* thallous fluoride (P63/m): r²SCAN+rVV10 energy relative to competing phases 72 meV atom⁻¹
* EuMoO3N (Cc): the free ion's multiplets effective magnetic moment of the free f ion at room temperature 3.1 μ_B
* RhGeO4 (I41md), double counting: following, kelvin: 600: PBEsol+DMFT at 600 K, paramagnetic DMFT gap in the paramagnetic phase 0.0 eV, largest long-lived local moment along one axis in paramagnetic DMFT 0.6 μ_B, largest unscreened (instantaneous) local moment along one axis within DMFT 1.39 μ_B
* zinc(II) hydroxide (Cmc21), spin polarisation off: r²SCAN+rVV10 ρ 4.08 g/cm^3, cohesive energy per atom 3.69 eV/atom; vs experimental value: Zn(OH)2 (P212121): density = 3.1 g/cm³
* CdCl2-type CdBr2 (R-3m): r²SCAN+rVV10 total magnetic moment per atom 0.00 Bohr magnetons per atom
* Co2(AsO4)Cl (P21/m): r²SCAN+U maximum local magnetic moment 2.59 μ_B, magnetisation μ_0M 0.00 T, E(lowest non-FM order) − E(FM) -13 meV per magnetic atom
* Ba2BeBiN (barium beryllium bismuth nitride) (P42/m): HSE06 hybrid DFT calculated band gap 0.41 eV
* In2Se2S (Cm): r²SCAN+rVV10 total magnetic moment per atom 0.00 Bohr magnetons per atom
* In3AlN4 (Pmn21), start: r²SCAN: GW (G0W0 from r²SCAN) calculated band gap 1.75 eV
* RbNa2ScF6 (rubidium sodium scandium fluoride) (R3c): r2SCAN meta-GGA total magnetic moment per atom 0.00 Bohr magnetons per atom
* Cs3LuCl6 (cesium lutetium chloride) (R-3c): HSE06 hybrid DFT volume 40.2 Å3/atom
* Co2NBr (C2): r²SCAN+rVV10 volume 15.1 Å3/atom